Formula, System, Functional, Remark, In-plane 2D polarization [pC/m], Effective charge of a metal atom over its polar displacement [e]
ML NbOBr2 (structure type: NbOI2), "at +4% strain along the halogen-bridged axis with the other axis held, relaxed from a polar start", HSE06 on r2SCAN+rVV10 geometries, not checked against measurements, 118, 9.6